First-principles data

* amorphous InGaZnO4 with a low mass density of 5.24 g cm⁻³, O atom (bonded to 1 In and 2 Ga; 3.53 Å from the defect) at an O vacancy with one H 3.9 Å away (charge -1; as H on metal; the missing O was bonded to 2 In and 1 Ga; the metals nearest to the vacant site are In at 1.6 Å, In at 2.0 Å, In at 2.9 Å, In at 3.5 Å and Ga at 3.5 Å): r2SCAN (remark: not checked against measurements; a learned potential made the glass; metals trap two of the electrons, and in HSE06 such forms are almost never as stable as charge +1; without the cell's charged background, about 0.2 eV higher per unit of positive charge; with the core hole its sign may differ) initial-state O 1s core-level binding energy shift relative to the O average in the defect-free film -0.14 eV, O 1s BE shift (initial state only, same atom, defective minus pristine) -0.54 eV
* gallium zinc oxide (amorphous, 1 Ga per 1 Zn), O atom (bonded to 1 Ga and 2 Zn; 3.86 Å from the defect) at an O vacancy holding two H (charge +2; as one H on metal and a hydroxyl; the missing O was bonded to 2 Ga and 1 Zn; nearest metals Zn at 1.7 Å, Ga at 1.8 Å, Ga at 3.0 Å, Ga at 3.1 Å and Ga at 3.6 Å): r2SCAN (remark: not checked against measurements; a learned potential made the glass; includes a lasting rearrangement of the glass; without the cell's charged background, about 0.2 eV higher per unit of positive charge; with the core hole its sign may differ) initial-state O 1s core-level binding energy shift relative to the O average in the defect-free film -0.39 eV, O 1s BE shift (initial state only, same atom, defective minus pristine) 0.02 eV
* a-InGaZnO (In:Ga:Zn = 3:1:2), O atom (bonded to 2 In and 1 Ga; 2.68 Å from the defect) at an O vacancy with one H 2.0 Å away (charge -1; as H on metal; the missing O was bonded to 3 In; the metals nearest to the vacant site are In at 1.7 Å, In at 1.7 Å, In at 2.2 Å, Ga at 3.6 Å and Ga at 3.6 Å): r2SCAN (remark: not checked against measurements; a learned potential made the glass; metals trap two of the electrons, and in HSE06 such forms are almost never as stable as charge +1; without the cell's charged background, about 0.2 eV higher per unit of positive charge; with the core hole its sign may differ) initial-state O 1s core-level binding energy shift relative to the O average in the defect-free film -0.42 eV, O 1s BE shift (initial state only, same atom, defective minus pristine) -0.30 eV
* a-InGaZnO (In:Ga:Zn = 5:1:6), O atom (bonded to 2 In and 1 Ga; 3.75 Å from the defect) at an O vacancy with one H 3.3 Å away (charge -1; as H on metal; the missing O was bonded to 2 In and 2 Zn; the metals nearest to the vacant site are In at 1.6 Å, Zn at 1.8 Å, Zn at 2.0 Å, Zn at 2.3 Å and Zn at 3.6 Å): r2SCAN (remark: not checked against measurements; a learned potential made the glass; it may ionize in a larger cell; metals trap two of the electrons, and in HSE06 such forms are almost never as stable as charge +1; without the cell's charged background, about 0.2 eV higher per unit of positive charge; with the core hole its sign may differ) initial-state O 1s core-level binding energy shift relative to the O average in the defect-free film 0.10 eV, O 1s BE shift (initial state only, same atom, defective minus pristine) 0.04 eV